[HSE06] CdSbTe₂Cl (space group #12): ρ = 5.392 g cm⁻³, ⟨d_NN⟩ = 2.808 Å, lattice parameter a = 14.64 Å, lattice constant b = 4.193 Å, c-axis length = 10.56 Å, angle β between the conventional lattice vectors a and c = 94.65 degrees
[GAM] BaYBi (space group #139): average DOS within approximately ±0.2 eV of the Fermi level = 1.486 states/eV per atom
[rVV10] C₁₆Cl₈N₂ (space group #2) (remark: without LO-TO splitting): highest-frequency Γ mode without LO–TO splitting = 2187 1/cm
[r²SCAN] MoCoSi4 (space group R-3m): average DOS within approximately ±0.4 eV of the Fermi level = 0.346 states/eV per atom
[r²SCAN] Mg2AgAu3Hg10 (space group Cm), on the lattice of Mg2AgAu3Zn10: ⟨d_NN⟩ = 2.576 Å, average nearest-neighbor distance at the 12-coordinate Hg site = 2.839 Å
[r²SCAN] Hf₅TaAg₂ (space group #115), ε_[001] = +1.2%, uniaxial: average DOS within approximately ±0.2 eV of the Fermi level = 0.865 states/eV per atom, ΔE vs. the undeformed cell = 1.982 meV per atom, axial stress under uniaxial loading (tensile positive) = 2.664 GPa
[SevenNet-0 (machine-learned potential)] BaSmFe₂O₅ (space group #123): B_0 = 113 GPa
[HSE06] Ti4Ru2NiAl9 (space group P4mm), +1% uniaxial strain along [001]: atomic volume = 14.8 A^3/atom
[r²SCAN] PtNiAg₂Al₆ (space group #38): computed E_g = 0.00 eV
[GGA-PBEsol] LiCuPb₂Cl₆ (space group #146): median photon energy hν for optical transitions = 6.218 eV
[HSE06] In₄Al₃Sb₇ (space group #160), under biaxial strain of +3% in the (0001) plane: lattice strain perpendicular to the (0001) planes = -1.496 %
[rev-vdW-DF2] SiCl3 (space group R-3): median photon energy hν for optical transitions = 9.070 eV
[r²SCAN] TiTaFeCo (space group F-43m): atomic volume = 13.8 A^3/atom
[evGW0@r2SCAN] Cs₅AgO₂Te (space group #123): computed minimum direct band gap = 2.375 eV
[GGA-PBEsol] Mg₂ZnO₃ (space group #164): elastic constant C33 = 330.9 GPa, elastic constant C44 = 81.56 GPa, ν (Hill average) = 0.259, longitudinal sound velocity v_l (polycrystalline) = 7.947 km s⁻¹, transverse sound velocity v_t of the polycrystalline aggregate = 4.534 km s⁻¹, elastic-constant Debye temperature T_D = 709.0 K
[LDA+U] InFeB2O6 (space group R-3), spins parallel: magnetic moment = 0.50 μB/atom